Computed values

We ran r²SCAN on Sb-121 Mossbauer data on Sr2Pd5Cu2Sb in No. 127 and found that its isomer shift against InSb (Sb) is 0.89 mm/s, its quadrupole coupling (Sb) is -6.37 mm/s, its field gradient Vzz (Sb) is 14.5 ×10²¹ V/m² and its field gradient's asymmetry (Sb) is 0.00. When Sb-121 Mossbauer data on Pt3InSb2 in No. 63 is calculated with r²SCAN, the isomer shift against InSb (Sb) is 0.19 mm/s and the quadrupole coupling (Sb) is 0.25 mm/s. We ran r²SCAN on Sb-121 Mossbauer data on TlGaSb2O8 in No. 65 and found that its isomer shift against InSb (Sb) is 7.91 mm/s, its quadrupole coupling (Sb) is -4.74 mm/s, its field gradient Vzz (Sb) is 10.8 ×10²¹ V/m² and its field gradient's asymmetry (Sb) is 0.65. When the 121Sb Mössbauer spectrum of Y2Sc2CSb2 in I4/mmm is calculated with r²SCAN, the isomer shift against InSb (Sb) is 1.92 mm/s, the quadrupole coupling (Sb) is 0.13 mm/s, the field gradient Vzz (Sb) is -0.29 ×10²¹ V/m² and the field gradient's asymmetry (Sb) is 0.00. When the 121Sb Mössbauer spectrum of AuSb(PO4)2 in C2/m is calculated with r²SCAN, the isomer shift against InSb (Sb) is 9.84 mm/s, the quadrupole coupling (Sb) is 2.10 mm/s, the field gradient Vzz (Sb) is -4.80 ×10²¹ V/m² and the field gradient's asymmetry (Sb) is 0.39. We ran r2SCAN+rVV10 on Sb-121 Mossbauer data on BaSrMgSbAs in No. 36 and found that its isomer shift against InSb (Sb) is 1.34 mm/s, its quadrupole coupling (Sb) is 5.97 mm/s, its field gradient Vzz (Sb) is -13.6 ×10²¹ V/m² and its field gradient's asymmetry (Sb) is 0.97. When Sb-121 Mossbauer data on La5SnSb4 in No. 87 is calculated with r2SCAN+rVV10, the isomer shift against InSb (Sb) is 0.93 mm/s, the quadrupole coupling (Sb) is -0.33 mm/s, the field gradient Vzz (Sb) is 0.75 ×10²¹ V/m² and the field gradient's asymmetry (Sb) is 0.02. We ran r²SCAN on the 121Sb Mössbauer spectrum of FeZrSbO6 in P312 and found that its isomer shift against InSb (Sb) is 8.24 mm/s, its quadrupole coupling (Sb) is -1.12 mm/s, its field gradient Vzz (Sb) is 2.55 ×10²¹ V/m² and its field gradient's asymmetry (Sb) is 0.00. When Sb-121 Mossbauer data on ullmannite-type PdSbS is calculated with r²SCAN, the isomer shift against InSb (Sb) is -2.43 mm/s, the quadrupole coupling (Sb) is -10.35 mm/s, the field gradient Vzz (Sb) is 23.6 ×10²¹ V/m² and the field gradient's asymmetry (Sb) is 0.00. We ran r²SCAN on Sb-121 Mossbauer data on Sc3Au3Sb4 in No. 220 and found that its isomer shift against InSb (Sb) is 0.21 mm/s, its quadrupole coupling (Sb) is 8.23 mm/s, its field gradient Vzz (Sb) is -18.8 ×10²¹ V/m² and its field gradient's asymmetry (Sb) is 0.00. When Sb-121 Mossbauer data on La2SnSb in No. 63 is calculated with r2SCAN+rVV10, the isomer shift against InSb (Sb) is 1.05 mm/s, the quadrupole coupling (Sb) is 1.52 mm/s, the field gradient Vzz (Sb) is -3.48 ×10²¹ V/m² and the field gradient's asymmetry (Sb) is 0.03. When Sb-121 Mossbauer data on Tb3Au3Sb4 in No. 220 is calculated with r²SCAN, the isomer shift against InSb (Sb) is 0.48 mm/s, the quadrupole coupling (Sb) is 9.77 mm/s, the field gradient Vzz (Sb) is -22.3 ×10²¹ V/m² and the field gradient's asymmetry (Sb) is 0.00. We ran r2SCAN+rVV10 on Sb-121 Mossbauer data on Ca4SbI5 in No. 12 and found that its isomer shift against InSb (Sb) is 1.73 mm/s, its quadrupole coupling (Sb) is -0.71 mm/s, its field gradient Vzz (Sb) is 1.62 ×10²¹ V/m² and its field gradient's asymmetry (Sb) is 0.90. When Sb-121 Mossbauer data on PtSb2 in No. 58 is calculated with r²SCAN, the isomer shift against InSb (Sb) is -0.30 mm/s, the quadrupole coupling (Sb) is -3.54 mm/s, the field gradient Vzz (Sb) is 8.08 ×10²¹ V/m² and the field gradient's asymmetry (Sb) is 0.27. When Sb-121 Mossbauer data on Fr2NaSbBr6 in No. 225 is calculated with r2SCAN+rVV10, the isomer shift against InSb (Sb) is -9.94 mm/s and the quadrupole coupling (Sb) is 0.00 mm/s. When Sb-121 Mossbauer data on Pd4InSb12 in No. 204 is calculated with r2SCAN+rVV10, the isomer shift against InSb (Sb) is -1.90 mm/s, the quadrupole coupling (Sb) is 3.35 mm/s, the field gradient Vzz (Sb) is -7.63 ×10²¹ V/m² and the field gradient's asymmetry (Sb) is 0.79. We ran r²SCAN on Sb-121 Mossbauer data on CrMn2SbN in No. 123 and found that its isomer shift against InSb (Sb) is 1.08 mm/s, its quadrupole coupling (Sb) is 0.87 mm/s, its field gradient Vzz (Sb) is -1.98 ×10²¹ V/m² and its field gradient's asymmetry (Sb) is 0.00. When Sb-121 Mossbauer data on Pt9InSb2 in No. 123 is calculated with r²SCAN, the isomer shift against InSb (Sb) is 0.86 mm/s, the quadrupole coupling (Sb) is -0.40 mm/s, the field gradient Vzz (Sb) is 0.91 ×10²¹ V/m² and the field gradient's asymmetry (Sb) is 0.00. When Sb-121 Mossbauer data on Rb5Sb2Br2 in No. 64 is calculated with r2SCAN+rVV10, the isomer shift against InSb (Sb) is 0.07 mm/s, the quadrupole coupling (Sb) is 12.83 mm/s, the field gradient Vzz (Sb) is -29.3 ×10²¹ V/m² and the field gradient's asymmetry (Sb) is 0.92. We ran r²SCAN on the 121Sb Mössbauer spectrum of Y6SbO12 in R-3 and found that its isomer shift against InSb (Sb) is 7.95 mm/s, its quadrupole coupling (Sb) is -2.78 mm/s, its field gradient Vzz (Sb) is 6.34 ×10²¹ V/m² and its field gradient's asymmetry (Sb) is 0.00. We ran r2SCAN+rVV10 on Sb-121 Mossbauer data on Ba2Eu2BiSbO in No. 107 and found that its isomer shift against InSb (Sb) is 1.49 mm/s, its quadrupole coupling (Sb) is 0.18 mm/s, its field gradient Vzz (Sb) is -0.41 ×10²¹ V/m² and its field gradient's asymmetry (Sb) is 0.00. When Sb-121 Mossbauer data on AgSbCl6 in No. 12 is calculated with r2SCAN+rVV10, the isomer shift against InSb (Sb) is 3.67 mm/s, the quadrupole coupling (Sb) is 1.20 mm/s, the field gradient Vzz (Sb) is -2.73 ×10²¹ V/m² and the field gradient's asymmetry (Sb) is 0.55. When Sb-121 Mossbauer data on K2Li4BiSb in No. 25 is calculated with r2SCAN+rVV10, the isomer shift against InSb (Sb) is 1.65 mm/s, the quadrupole coupling (Sb) is -3.00 mm/s, the field gradient Vzz (Sb) is 6.84 ×10²¹ V/m² and the field gradient's asymmetry (Sb) is 0.32. When Sb-121 Mossbauer data on Ca5Ni2Sb in No. 140 is calculated with r²SCAN, the isomer shift against InSb (Sb) is 1.23 mm/s, the quadrupole coupling (Sb) is -2.04 mm/s, the field gradient Vzz (Sb) is 4.66 ×10²¹ V/m² and the field gradient's asymmetry (Sb) is 0.00.